## the reaction Mo(N(CH3)2)4* + H* → Mo(N(CH3)2)3* + HN(CH3)2* on Mo(321) precovered with 10.8 H per nm², 1.67 nm² cell
harmonic transition-state theory on optB88-vdW//rev-vdW-DF2 results
remark: the same calculation in rev-vdW-DF2 missed its lab check on clean surfaces' barriers; only an estimate, as no saddle converged; may be too fast, as any rise to the separated fragments isn't counted
log10 of the forward rate constant in s⁻¹ (200 °C, per site at unit coverages): 3.5
log10 of the forward rate constant in s⁻¹ (300 °C, per site at unit coverages): 5.4
log10 of the forward rate constant in s⁻¹ (400 °C, per site at unit coverages): 6.7

## surface reaction CH3OH_ads → CH3_ads + OH_ads on Ir(111) with a Cl precoverage of 7.8 × 10¹⁴ atoms/cm², slab area 1.03 × 10⁻¹⁴ cm² per cell
harmonic transition-state theory on RPBE//rev-vdW-DF2 results
remark: the layer rearranges into a higher form than its reference, and a lower one may exist; the search may have missed a lower arrangement of the layer; a lower path, on which other bonds change too, may exist; the reactant is unbound in this method, so this means little
log10 of the forward rate constant in s⁻¹ (200 °C): -16.3
log10 of the forward rate constant in s⁻¹ (300 °C): -11.1
log10 of the forward rate constant in s⁻¹ (400 °C): -7.5

## surface step CH2C* + O* → CHC* + OH* on the (100) face of rhodium
harmonic transition-state theory on optB88-vdW//rev-vdW-DF2 results
remark: the same calculation in rev-vdW-DF2 missed its lab check on barriers
log10 of the forward rate constant in s⁻¹ (200 °C, per site at unit coverages): 4.0
log10 of the forward rate constant in s⁻¹ (300 °C, per site at unit coverages): 5.5
log10 of the forward rate constant in s⁻¹ (400 °C, per site at unit coverages): 6.6
log10 of the backward rate constant in s⁻¹ (300 °C, per site at unit coverages): 4.1

## CH4* → CH3* + H* on Ru(10-15) precovered with 7.4 × 10¹⁴ CH3 cm⁻², slab area 1.35 × 10⁻¹⁴ cm² per cell
harmonic transition-state theory on optB88-vdW//rev-vdW-DF2 results
remark: the same calculation in rev-vdW-DF2 missed its lab check on clean surfaces' barriers
log10 of the forward rate constant in s⁻¹ (200 °C): 0.7
log10 of the forward rate constant in s⁻¹ (300 °C): 2.5
log10 of the forward rate constant in s⁻¹ (400 °C): 3.7
log10 of the backward rate constant in s⁻¹ (300 °C, per site at unit coverages): 10.1
log10 of the reaction probability per collision from the gas (300 °C, if the layer doesn't block it): -8.7

## reaction Al(N(CH3)2)(EtCp)* → Al(N(CH3)2)* + (EtCp)* on Al-terminated NiAl(100)
harmonic transition-state theory on optB88-vdW//rev-vdW-DF2 results
remark: the same calculation in rev-vdW-DF2 missed its lab check on barriers; an adsorbate's ring lies on the surface, and has nearly left its metal; the barrier may be far too high, as the top wasn't joined to the reactant; no saddle, as the path falls straight to the products
log10 of the forward rate constant in s⁻¹ (200 °C): 5.0
log10 of the forward rate constant in s⁻¹ (300 °C): 6.7
log10 of the forward rate constant in s⁻¹ (400 °C): 7.8